* ordered In0.6Ga0.4 in P4/mbm, #127: r2SCAN average QTAIM charge of In 0.16 e, average QTAIM charge of Ga -0.24 e
* TlSn2SbO8 in Cmmm, #65: r2SCAN average QTAIM charge of Tl 1.75 e, average QTAIM charge of Sn 2.61 e, average QTAIM charge of Sb 3.11 e, average QTAIM charge of O -1.26 e
* NiNSe in P21/c, #14: r²SCAN+rVV10 average QTAIM charge of Ni 0.38 e, average QTAIM charge of N -0.01 e, average QTAIM charge of Se -0.37 e
* Ca3Cu2Ge4 in C2/m, #12: r2SCAN average QTAIM charge of Ca 1.37 e, average QTAIM charge of Cu -0.28 e, average QTAIM charge of Ge -0.88 e
* YNi3Rh2 in Cmmm, #65: r2SCAN average QTAIM charge of Y 1.81 e, average QTAIM charge of Ni -0.19 e, average QTAIM charge of Rh -0.62 e
* C16H18Br2N2NiO2S4 in P-1, #2: r²SCAN+rVV10 average QTAIM charge of N -1.31 e, average QTAIM charge of H 0.06 e, average QTAIM charge of Ni 0.98 e, average QTAIM charge of C 0.19 e, average QTAIM charge of O -1.14 e, average QTAIM charge of S -0.04 e
* Li2CaRuCl8 in P-1, #2: r²SCAN+rVV10 average QTAIM charge of Li 0.90 e, average QTAIM charge of Ca 1.61 e, average QTAIM charge of Ru 1.42 e, average QTAIM charge of Cl -0.60 e
* Tl2Ni3PtSe6 in P-3m1, #164: r2SCAN average QTAIM charge of Tl 0.50 e, average QTAIM charge of Ni 0.35 e, average QTAIM charge of Pt 0.17 e, average QTAIM charge of Se -0.37 e